Simulation summary

Within r2SCAN, the 193Ir Mössbauer spectrum of Ir2CoGa (Fm-3m) is found to have an Ir IS vs. Ir metal of -0.80 mm/s and a Mössbauer quadrupole splitting of iridium of 0.00 mm/s.
Within r2SCAN, Zr2Pd4Al3 (C2/m) is found to have an absorption cross section per unit volume of a small sphere in water from 400 to 700 nm of 15 μm²/μm³ and an absorption cross section per unit volume of a small sphere in water from 700 to 1350 nm of 6.7 μm²/μm³.
Nb2V2W3 (C2/m) was studied in r2SCAN, where its R(450 nm) equals 56 %, its R(550 nm) equals 56 %, its R(633 nm) equals 59 % and its R(650 nm) equals 60 %.
Within r2SCAN, LaRhSn (Pnma) is found to have a formation enthalpy of -0.9 eV per atom.
Within r2SCAN+rVV10, C11H14ClNO3S (P-1) is found to have an energy above the hull (EAH) of 219 meV/atom, an atomisation energy per atom of 4.63 eV per atom and a ρ of 1.52 g/cc.
Within r2SCAN, MnNa2Rh2Se6 (C2/m) is found to have a Bader volume averaged over Na sites of 9.9 Å3, a Bader volume averaged over Mn sites of 10.5 Å3, a Bader volume averaged over Rh sites of 15.5 Å3 and a Bader volume averaged over Se sites of 30.0 Å3.
Within r2SCAN+U, Br3PuRb (Pnma) is found to have a magnitude of ms(Pu) with SOC of 5.42 μB and a total spin magnetic moment with spin-orbit coupling of 5.87 μB per formula unit.
Within r2SCAN, AgAuCaSi2 (I-4m2) is found to have a number of 4d electrons per silver atom in filled states of 9.8, an occupied Ag 4d band center relative to the Fermi level of -5.57 eV, a number of 5d electrons per gold atom in filled states of 9.6, an occupied Au 5d band center relative to the Fermi level of -5.40 eV, a number of 3p electrons per silicon atom in filled states of 3.4 and an occupied Si 3p band center relative to the Fermi level of -3.42 eV.
Within r2SCAN, MoZn3 (Cmmm) is found to have a color coordinate L* of 76, a CIELAB a* (+ red, − green) of 1, a colour coordinate b* of 0.00 and a C*ab of 1.
AuHg2Na8 (C2/m) was studied in r2SCAN, where its computed electronic band gap equals 0.0 eV.
Within r2SCAN, In2Pd (Fddd) is found to have a hyperbolic spectral bandwidth Δ(ħω) of 0.00 eV and an interband ε2 averaged over 800–2500 nm of 51.
MnNa4Pu3S8 (R-3m) was studied in r2SCAN, where its N(EF) with SOC equals 0.61 per eV per atom.